{"formula": "Pd₂Ga", "sg": "P6/mmm, hexagonal", "xc": "r2SCAN", "magnetic moment [μB/atom]": 0.00}
{"formula": "LaPd₅", "sg": "P6/mmm, hexagonal", "xc": "PBE", "magnetic moment [μB/atom]": 0.00}